Simulation summary

At the r²SCAN+rVV10 level, VNb$_2$TaSi$_4$ (space group Pmmm) (at 12 GPa) shows a DOS near E$_F$ (about ±0.2 eV) of 0.518 states/eV per atom.
At the SOGGA11 level, ZnMn$_2$CrO$_6$ (space group R3) (+0.75% biaxial strain in the (0001) plane) shows a maximum atom-resolved spin moment of 3.150 μB.
According to DFT (r2SCAN), SrFe2O4 (space group Imma) has a polycrystalline transverse sound velocity of 3.415 km/s and a Debye temperature Θ$_D$ from the average sound velocity of 488.3 K.
According to DFT-LDA, Bi (space group Pnma) (at 2 GPa) has a mean carrier speed at the Fermi energy of 7.658 10⁵ m/s.
At the MACE-MPA-0 (machine-learned potential) level, MnCo$_2$Ni$_8$ (space group C2/m) shows an average volume per atom of 11.1 Å³/atom.
According to optB88-vdW, FePdPtAu$_5$ (space group Pmm2) (remark: not the ground state) has a DOS near E$_F$ (about ±0.2 eV) of 0.817 states/eV per atom, a spin polarisation near the Fermi level of -56.29 % and a maximum atom-resolved spin moment of 3.037 μB.
According to DFT (r2SCAN), V$_5$Al$_4$ (space group I4/mmm) (+0.5% biaxial strain in the (110) plane) has an ε$_{zz}$ (z normal to the (110) plane) of -0.399 %.
According to rSCAN, YS (space group F$\bar{4}$3m) has a DOS near E$_F$ (about ±0.2 eV) of 0.503 states/eV per atom and a mean carrier speed at the Fermi energy of 5.767 10⁵ m/s.
In experiments on LaFeO3 (orthorhombic perovskite, Pnma), the saturation moment per atom is 0.0088 μB (single crystal, in a saturating field, weak ferromagnetic moment of canted antiferromagnet). According to LAK, LaFeO$_3$ (space group Imma) has a net spin moment of 1.00 μB per atom.
According to hybrid DFT (HSE06), Au$_4$Ga$_3$Pb$_3$ (space group P3m1) has an average volume per atom of 23.2 Å³/atom.
At the DFT (PBEsol) level, RuCo$_4$NiPt$_2$ (space group R$\bar{3}$m) shows a net spin moment of 1.16 μB per atom.
At the DFT (PBEsol) level, SrYF5 (space group Immm) shows an average volume per atom of 19.5 Å³/atom.